{"compound": "intermetallic NbMo6", "space_group": "R-3m", "method": "TASK", "calculated band gap [eV]": 0.00}
{"compound": "Cd2HgTe3 (cadmium mercury telluride)", "space_group": "Cmc21", "method": "HSE12s", "calculated band gap [eV]": 1.08}
{"compound": "C2Ge5Si5Sn2", "space_group": "P1", "system": "neutral vacancy on the C sublattice (next to 3 Si and 1 Sn), supercell size: 28 atoms", "method": "SOGGA", "density of states within about 0.4 eV of the Fermi level [states/eV per atom]": 0.219}
{"compound": "RaCd2P2 (radium cadmium phosphide)", "space_group": "P-3m1", "system": "(11-20) facet, film thickness 8.8 Å", "method": "PET-MAD-S 1.6 (machine-learned potential)", "surface energy [J/m²]": 0.63}
{"compound": "IrRh3", "space_group": "Pmmm", "system": "(110) surface, 4.4 Å film", "method": "PBEsol", "work function [eV]": 5.39}
{"compound": "CeO2 (cerium oxide)", "system": "(111) slab, thickness of about 9 Å, with substitution of the outermost O by Se", "method": "HISS", "electron affinity [eV]": 6.31}
{"compound": "S3Se5Ta2W2", "space_group": "P3m1", "system": "neutral antisite Se on the S sublattice (site 2 of 3), supercell size: 36 atoms", "method": "optB88-vdW", "density of states within about 0.4 eV of the Fermi level [states/eV per atom]": 0.346}
{"compound": "intermetallic CaFe2Ni3", "space_group": "P6/mmm", "system": "neutral vacancy on the Ni sublattice, supercell size: 36 atoms", "method": "r2SCAN", "mean outward shift of the defect site's first shell of neighbours [Å]": 0.033, "largest shift of a host atom [Å]": 0.072}
{"compound": "Ca4ClIN2", "space_group": "R-3m", "method": "PBEsol", "remark": "without LO-TO splitting", "highest zone-center phonon frequency [cm⁻¹]": 484}
{"compound": "Ga5P4Sb", "space_group": "Cm", "system": "(010) surface, 3.9 Å film", "method": "HSE12", "calculated smallest direct gap [eV]": 2.805}
{"compound": "CCr5Ge3", "space_group": "P63/mcm", "system": "substitutional B impurity at the C site, B doping level: 25%", "method": "PBEsol+DMFT", "largest lasting moment of a d shell in the paramagnet [μB]": 0.619, "largest instantaneous moment of a d shell [μB]": 2.027}
{"compound": "BeP2 (beryllium phosphide)", "space_group": "C2/c", "method": "HSE06", "calculated widest gap near the Fermi level [eV]": 1.601, "calculated gap between filled and empty levels [eV]": 1.601}
{"compound": "glaserite-type K3Mo2NaO8", "space_group": "P-3m1", "system": "neutral interstitial F, supercell size: 42 atoms", "method": "PBEsol", "net spin moment of the cell [μB]": 1, "largest spin moment on one atom [μB]": 0.368}
{"compound": "Cd5Se4Te", "space_group": "I-4", "system": "(100) surface, 19.5 Å film", "method": "r2SCAN+D3(BJ)", "electron affinity [eV]": 4.80}
{"compound": "Fe5O8 (iron oxide)", "space_group": "C2/m", "system": "(110) facet, film thickness 4.8 Å", "method": "HISS", "remark": "doubtful: this k-mesh is coarse for a metal", "electron affinity [eV]": 5.15}
{"compound": "intermetallic La2Co3RhPt6", "space_group": "C2/m", "method": "r2SCAN", "remark": "not the ground state", "density [g/cm³]": 13.53, "mean distance to the nearest neighbour [Å]": 2.661, "lattice constant a [Å]": 10.81, "lattice constant b [Å]": 8.636, "lattice constant c [Å]": 5.111, "β of the conventional cell [°]": 117.3}